Formula & Space group & Functional & Result \\
\hline
Nb$_2$ZnAl$_3$ & R$\bar{3}$m & r²SCAN & C33 326.6 GPa; C44 116.0 GPa; Poisson's ratio (Hill) 0.199; longitudinal sound speed in the polycrystalline material 7.186 km s⁻¹; transverse sound velocity v$_t$ of the polycrystalline aggregate 4.405 km s⁻¹; θ$_D$^el 581.8 K \\
Rh$_4$Zn$_3$Sb & I4/mmm & GGA-PBEsol & C33 292.1 GPa; C44 99.02 GPa; Poisson's ratio (Hill) 0.313; longitudinal sound speed in the polycrystalline material 5.365 km s⁻¹; transverse sound velocity v$_t$ of the polycrystalline aggregate 2.799 km s⁻¹; θ$_D$^el 387.4 K \\
NbAl$_5$ & R32 & HSEsol & C33 295.1 GPa; C44 106.8 GPa; Poisson's ratio (Hill) 0.185; longitudinal sound speed in the polycrystalline material 7.789 km s⁻¹; transverse sound velocity v$_t$ of the polycrystalline aggregate 4.844 km s⁻¹; θ$_D$^el 631.8 K \\
Ti$_2$SnSe$_6$ & P$\bar{3}$1m & rev-vdW-DF2 & C33 34.46 GPa; C44 12.87 GPa; Poisson's ratio (Hill) 0.298 \\
Ca$_2$CoPtN & P4/mmm & GGA-PBEsol & C33 367.6 GPa; C44 36.61 GPa; Poisson's ratio (Hill) 0.292; longitudinal sound speed in the polycrystalline material 4.850 km s⁻¹; transverse sound velocity v$_t$ of the polycrystalline aggregate 2.628 km s⁻¹; θ$_D$^el 341.0 K \\
TaNbO & P4mm & rVV10 & C33 344.4 GPa; C44 56.69 GPa; Poisson's ratio (Hill) 0.363 \\
RhTi$_4$Al$_5$ & P4/mmm & GGA-PBEsol & C33 168.0 GPa; C44 119.3 GPa; Poisson's ratio (Hill) 0.257; longitudinal sound speed in the polycrystalline material 7.046 km s⁻¹; transverse sound velocity v$_t$ of the polycrystalline aggregate 4.029 km s⁻¹; θ$_D$^el 536.3 K \\
ordered Hf$_{1.5}$Zr$_{0.5}$SiTe & P3m1 & GGA-PBEsol & C33 179.5 GPa; C44 109.9 GPa; Poisson's ratio (Hill) 0.271; longitudinal sound speed in the polycrystalline material 4.564 km s⁻¹; transverse sound velocity v$_t$ of the polycrystalline aggregate 2.560 km s⁻¹; θ$_D$^el 307.2 K \\